Calculated properties

* 180° domain wall on the (010) plane of Pca2_1 HfO2, with the tetragonal pattern kept and the polar layers shifted by half a cell, at +1% biaxial strain across the polar axis: HSE06 on r2SCAN+rVV10 geometries (remark: not checked against measurements) calculated band gap E_g (of a single domain, on the supercell's k-mesh) 6.1 eV, calculated band gap E_g (with the walls, on the supercell's k-mesh) 6.1 eV, valence band maximum relative to that of a single domain 0.05 eV, conduction band offset relative to a single domain 0.02 eV
* H2 adsorbed on Ru(0001) precovered with 1.3 dmpd per nm², 1.59 nm² cell, dmpd: 2,4-dimethylpentadienyl: rev-vdW-DF2 sum of net atomic Bader charges over the adsorbate -0.10 e, change in surface work function after adsorption -0.06 eV, largest harmonic frequency of the adsorbed species 2060 cm^-1
* the gas-phase dissociative ionization e⁻ + SiMe3(OEt) → SiMe3⁺ + OEt + 2 e⁻: B2GP-PLYP-D3(BJ)//ωB97X-D3(BJ) (remark: not checked against measurements; a structure keeps a stray imaginary mode) E_th (thermochemical, 0 K) 11.19 eV
* the intermediate in the aqueous cleavage of the Si-O bond of Si(OH)3-OSi(OH)3 (a cluster model of SiO2) by OH⁻, 2 further explicit waters, etchant at 1 mol/L, associative path; at this point: adduct: ωB97M-V/SMD//B3LYP-D4 WBI of the Si–O bond to the leaving group 0.54, IAO net charge q(Si) of the central atom 1.87 e, IAO partial charge of the leaving oxygen atom -1.04 e
* initially clean Si(100)-p(2×2) with buckled dimers after adsorption of 10.2 Cl atoms per nm², 1.18 nm² cell: r2SCAN+rVV10 (remark: a rebuilt layer, which a real surface needn't reach) Q_Bader (mean) of added Cl bound to 1 Si -0.76 e, average Cl–Si bond length of added Cl bonded to 1 Si 2.056 angstrom
* InGaZnO4 (amorphous, low density, 4.75 g/cm³), O atom (bonded to 1 In, 1 Ga and 1 Zn; 3.31 Å from the defect) at an O vacancy holding one H (charge +1; as H on metal; the missing O was bonded to 2 In and 1 Ga; nearest metals Ga at 1.9 Å, In at 2.4 Å, In at 2.9 Å, Zn at 3.3 Å and Zn at 4.0 Å): r²SCAN (remark: such values missed their lab check; a learned potential made the glass) oxygen-17 quadrupolar coupling C_Q 5.75 MHz, EFG asymmetry parameter η 0.82
* amorphous Si3N4 film surface with NH2 and NH site densities of 4.3 and 4.3 nm⁻², respectively, reaction N-H* + Hf(MeCp)2Me(OMe) → N-Hf(MeCp)2(OMe)* + CH4 (Hf(MeCp)2Me(OMe) = methoxo(methyl)bis(methylcyclopentadienyl)hafnium), 1.16 nm² cell: r2SCAN+rVV10 (remark: one patch of a glass that a learned potential made; the slab has a lower form) Bader charge of the reacting H atom at the transition state 0.36 e, Bader charge of the reacting Hf atom at the transition state 2.34 e, Bader charge of the reacting C atom at the transition state -0.39 e
* CoCp2 adsorbed on Si0.5Ge0.5(100)-(2×1), with one Cl on each dimer atom, coverage 0.82 per nm², intact: r2SCAN+rVV10 (remark: the gap nearly closes, so it's sensitive to the cell and method; one random arrangement of the alloy) adsorbate charge state from Bader charge analysis (net charge, electron gain negative) 0.48 e, vacuum energy level shift on adsorption -1.90 eV, absolute Hirshfeld spin moment of the adsorbate 0.46 Bohr magnetons
* bare W(110) slab, reaction HfCpCl3 → Hf(C5H5)Cl2* + Cl* (HfCpCl3 = trichloro(cyclopentadienyl)hafnium) at a full inhibitor layer of acetic acid (bound by AcOH → C2H3O2* + ½ H2; 7.4 per nm²), 1.48 nm² cell, gas at 10 Pa: transition-state theory on optB88-vdW//r2SCAN+rVV10 (remark: not checked against measurements; the inhibitors move aside, over an unknown barrier; with estimated vibrations) Arrhenius activation energy at 250 °C, relative to the adsorbed state 2.65 eV, log10 of the surface reaction rate constant relative to the adsorbed state, k in s⁻¹, T = 250 °C -13.3, log10 of the rate constant of the reverse reaction in s⁻¹ at 250 °C 4.3, lg(r_f / s⁻¹) per site, reverse reaction excluded, T = 250 °C -21.4
* Mo_6 cluster on α-cristobalite SiO2(101) with 4.9 single silanols per nm², lowest form found, unreacted with the surface: HSE06+D3(BJ)//r2SCAN+rVV10 (remark: the same calculation in r2SCAN+rVV10 missed its lab check; may include a change of the surface itself; rests on an intact structure that is metastable against reacting with the surface; the program warned about an electronic state) energy per atom to break the cluster up completely into isolated adatoms on the surface 2.31 eV
* gas-phase oxidative addition Rh(C2H4)Cp + SiH2Cl2 → Rh(SiH2Cl)(C2H4)CpCl: ωB97X-D3(BJ) Hirshfeld partial charge on the Rh atom of the first reactant 0.31 e, d(Si–Cl) of the reacting bond in the second reactant 2.04 angstrom, BO_Mayer(Si–Cl) of the reacting bond in reactant 2 1.18, Hirshfeld partial charge on the Si atom of the second reactant 0.35 e
* the gas-phase dissociation Sb(SiMe3)3⁻ → Sb(SiMe3)2⁻ + SiMe3: ωB97M-V//ωB97X-D3(BJ) (remark: not checked against measurements; the ion is at best metastable) ΔE of dissociation at 0 K 0.60 eV
* amorphous Ga-Zn oxide (Ga:Zn = 1:5), O atom (bonded to 2 Ga and 1 Zn; 2.90 Å from the defect) at an O vacancy holding one H (charge +1; as H on metal; the missing O was bonded to 2 Ga and 1 Zn; nearest metals Ga at 1.7 Å, Zn at 1.8 Å, Ga at 3.0 Å, Zn at 3.5 Å and Zn at 3.5 Å): r²SCAN (remark: such values missed their lab check; a learned potential made the glass; includes a lasting rearrangement of the glass) oxygen-17 quadrupolar coupling C_Q 4.99 MHz, EFG asymmetry parameter η 0.61
* reaction HCl* → Cl* + H* on Si-terminated ZrSi2(021) (axes c < a < b): rev-vdW-DF2 (remark: this method missed its lab check; the saddle is mainly another motion than the bond's breaking) activation energy from the adsorbed reactant 0.05 eV, transition-state energy relative to the gas-phase reactant -0.18 eV
* non-crystalline In–Ga–Zn oxide with [In]:[Ga]:[Zn] = 2:1:1, O atom (bonded to 1 In, 1 Ga and 2 Zn at 1.84 to 2.38 Å), defect-free, quenched sample 4: r²SCAN (remark: such values missed their lab check; a learned potential made the glass) oxygen-17 quadrupolar coupling C_Q 2.22 MHz, EFG asymmetry parameter η 0.78
* HF2⁻-induced splitting of the Si–N bond of the water-solvated silicon nitride cluster Si(NH2)2(OH)-NHSiH3, 3 further explicit waters, etchant at 1 mol/L, an alternative to the lowest path found, associative path: ωB97M-V/SMD//B3LYP-D4 (remark: this method missed its lab check; ωB97M-V's Si-N barriers are far below those from measured etch rates) Gibbs free energy of activation ΔG‡ at 25 °C for the greatest climb from the reactants or any previously reached minimum 86.0 kJ/mol